monoclinic InGa3PSb3 in #8
functional: MACE-MPA-0 (machine-learned potential)
enthalpy of formation: 0.03 eV per atom

tetragonal CdAg2I4 in #121
functional: HSE06
enthalpy of formation: -0.63 eV per atom